compound & symmetry & functional & average volume per atom [Å3/atom] \\
\hline
Cu2Ga2W3MoO16 & Pc & HSE06 & 10.9 \\
Ba2Sr2NiCu4Ga & P21/m & r²SCAN & 27.4 \\